DFT results

Sn cluster of 4 atoms on the Si(111) surface, each top Si site bearing a single CH$_3$, most stable configuration found, no reaction with the surface; r2SCAN+rVV10 (remark: this method missed its lab check); E$_b$/n relative to isolated adatoms (positive = attractive): 1.99 eV; E$_b$/n relative to isolated gas-phase atoms (positive = bound): 2.41 eV; E$_{frag}$ (2 + 2 atoms, fragments adsorbed): 3.90 eV
rock-salt magnesium monoxide, Vac$_{O}$–Ti$_{Mg}$ pair, charge 0, spin 1, about C4v symmetry, nucleus: Mg with 5 O at 2.09 to 2.11 Å, 4.08 Å from the atom with the most spin; DD-PBE0 on HSE06 geometries (remark: the isotropic part lacks core polarization); A$_{iso}$(²⁵Mg): 4.34 MHz; axial component b of the ²⁵Mg hyperfine tensor (A$_∥$ = A$_{iso}$ + 2b): 0.18 MHz
GaN (gallium mononitride) (No. 186), Ga knock-on, wurtzite phase, 74 eV PKA bonded to 4 N, 192 atoms, T = 0 K, launched ~3° off [11-20] and 33° off the vector to a bonded neighbor, aimed to miss the Ga atom 3.2 Å ahead by 0.2 Å, one MD run; RPBE on r2SCAN geometries (remark: not checked against measurements); stored energy E$_{stored}$ of the displacement damage after structural relaxation: 7.74 eV
α-cristobalite SiO$_2$(101) surface with 4.9 single silanol groups per nm², C atom (in C10H15Sr; bonded to 3 C and Sr; one of 5 alike) of reacted Sr(C5Me5)2 (split into C10H15Sr (on O) and C10H16 (with H from the slab, with no bond to the surface)), 0.61 nm⁻² coverage; r2SCAN ΔSCF on r2SCAN+rVV10 geometries (remark: its lab check passed, but had no case like this; other products may be lower); C 1s binding energy (referenced to the vacuum level of the adsorbate-free surface, calibrated to one measured line): 288.53 eV
SiC (P63mc), interstitial Li at the threading edge (a-type) dislocation, 4H polytype, Burgers vector 1/3⟨11-20⟩, line along [0001], glide plane (1-100), lowest core structure found, one defect per 10.1 Å of line; r2SCAN meta-GGA (remark: this method missed its lab check in Si; the clean core has a lower form, which was corrected for; may not be converged with the cell's size; a better reconstructed core would probably bind less); binding energy to the dislocation (positive = attractive) for a mid-gap Fermi level, charge state -1 at the core and +1 in the bulk: 3.01 eV; binding energy to the dislocation in charge state +1 (positive = attractive): 2.32 eV
the reaction CH3C(CH2)NH2* → CH3C(CH)NH2* + H* on Al/Cu-terminated θ-CuAl2(101); harmonic transition-state theory on rev-vdW-DF2 (remark: this method missed its lab check on barriers); log10(k$_f$/s⁻¹) at 200 °C: 2.6; log10(k$_f$/s⁻¹) at 300 °C: 4.5; log10(k$_f$/s⁻¹) at 400 °C: 5.8; log10 of the reverse reaction rate per site in s⁻¹ at unit coverages and 300 °C: 4.2; log10 of the reactive sticking coefficient at 300 °C: -4.4
TiN (100) (bare starting surface, added oxygen coverage 5.6 nm⁻²), recoil ejection of TiO2 from the surface, single trajectory, E$_{recoil}$ = 16.89 eV, TiO$_2$ with its bridging ligands kicked collectively along the outward normal, 2 Ti–N + 2 O–Ti bonds to the surface, Ti depth 1.04 Å below the top atom, cell area 0.71 nm², 0 K; r2SCAN molecular dynamics; normal kinetic energy of TiO$_2$ at 8.41 fs: 14.44 eV; normal kinetic energy of TiO$_2$ at 17.26 fs: 10.78 eV; normal kinetic energy of TiO$_2$ at 28.59 fs: 7.58 eV; normal kinetic energy of TiO$_2$ at 40.54 fs: 5.60 eV; normal kinetic energy of TiO$_2$ at 56.41 fs: 4.03 eV; normal kinetic energy of TiO$_2$ at 73.26 fs: 2.99 eV
hydroxylated m-HfO$_2$(-111) with 2.3 terminal OH, 2.3 bridging OH and 2.3 H$_2$O per nm², C atom (bonded to 3 H and O) of intact adsorbed MeOH, 0.76 nm⁻² coverage; r2SCAN on r2SCAN+rVV10 geometries; ground-state Bader charge of C: 0.48 e; Bader atomic charge q(C) in the core-hole final state, hole charge counted: -0.58 e; adsorbate's uptake of Bader electrons in response to core ionisation (overstates the charge transfer): 0.14
interfacial N dangling bond backed by two Si and one Ga, with F added, in Si$_3$N$_4$ on the polar faces of Al$_{0.25}$Ga$_{0.75}$N, 1.4 Å on the a-Si$_3$N$_4$ side of interface 1, Al$_{0.25}$Ga$_{0.75}$N(0001) metal face; HSE06 hybrid DFT (remark: one site in one model); total spin magnetization in charge state +1: 1 μ_B; d(F–N), shortest bond of the F atom, q = +1: 1.442 Å; IAO charge on the fluorine atom (q = +1): -0.21 e; peak single-atom spin from Hirshfeld population analysis, on N, in the +1 charge state: 0.59 μ_B
chlorinated α-Al$_2$O$_3$(0001) surface with 5.1 terminal Cl/nm² and 5.1 bridging OH/nm², etch step *AlCl + *OH + HF(g) → *AlCl-F + H2O(g) (HF turning OH into H2O), cell area 1.37 nm²; RPBE//r2SCAN+rVV10 (remark: not checked against measurements); ΔE$_{ads}$ prior to reaction (< 0 when bound): -0.05 eV; energy of reaction for infinitely separated reactants and products: -0.34 eV
α-SnO (P4/nmm), Na on Sn's site, charge -1, atom: O with 3 Sn at 2.13 to 2.16 Å and 1 Na at 2.30 Å, 2.3 Å from the defect; PBEsol ΔSCF on r2SCAN geometries (remark: such values missed their lab check); ΔE$_B$(O 1s) relative to the perfect crystal: -0.48 eV
RhSi (Pnma), Co migration by the vacancy mechanism, on Si's site, paired with a vacancy of Si, axes b < a < c; r2SCAN meta-GGA; Bader charge on Co in the most stable configuration: 0.37 e; local magnetic moment on Co in the most stable configuration: 2.14 μ_B; relaxation volume in the lowest-energy state: -4.0 Å^3; d$_{min}$(Co-Si) in the lowest-energy configuration: 2.48 Å; d$_{min}$(Co-Rh) in the lowest-energy configuration: 2.49 Å
Ca/Si co-doped rocksalt Al$_{0.75}$Sc$_{0.25}$N with 2.08% Ca and 2.08% Si on the cation sites, zero pressure, one Al$_{34}$Sc$_{12}$SiCaN$_{48}$ SQS; DFT (PBEsol) (remark: the same calculation in r2SCAN+rVV10 missed its lab check); energy difference from the wurtzite phase, E − E$_{wurtzite}$: 97.3 meV per formula unit
amorphous In-Zn-O with In:Zn = 2:1, In atom (bonded to 5 O; 2.85 Å from the defect) at interstitial H (charge -1; as H on metal; nearest metals In at 2.0 Å, In at 2.1 Å, In at 2.8 Å, In at 3.0 Å and Zn at 3.0 Å); r2SCAN meta-GGA (remark: such values missed their lab check, which had only other elements; a learned potential made the glass; usually not the lowest form at this charge; includes a lasting rearrangement of the glass); indium-115 quadrupolar coupling C_Q: 154 MHz; quadrupole asymmetry parameter η: 0.55
amorphous InGaZnO_x (In/Ga/Zn molar ratio 1/3/2), Ga atom (bonded to 4 O; 3.66 Å from the defect) at an O vacancy with one H 3.9 Å away (charge -1; as H on metal; the missing O was bonded to 1 Ga and 3 Zn; the metals nearest to the vacant site are Ga at 1.6 Å, Zn at 1.6 Å, Ga at 2.0 Å, Ga at 3.2 Å and Ga at 3.3 Å); HSE06 on r2SCAN geometries (remark: such values missed their lab check; a learned potential made the glass; it may ionize in a larger cell; metals trap two of the electrons, and in HSE06 such forms are almost never as stable as charge +1); ⁷¹Ga quadrupolar coupling constant C_Q: 14.6 MHz
reaction Mo((CH$_3$)$_3$CN)2Cl$_2$* → Mo((CH$_3$)$_3$CN)2Cl* + Cl* on Mo(110) precovered with 14.3 Al per nm², supercell area of 1.75 nm²; RPBE//rev-vdW-DF2 (remark: the clean surface's value is doubtful; the top lies below the separated reactants or products); transition-state energy relative to that on the clean surface, both referenced to the gas phase: 1.57 eV